Calculations on tetragonal PdCoGe (P4/nmm) with MS-PBEl yield a net spin moment of 0.3 μB/atom. With PBEsol, we obtain for a (10-10)-oriented rhombohedral CoNi₂Zn surface (R-3m) (film 4.3 angstroms in thickness) a net spin moment of 0.7 μB/atom.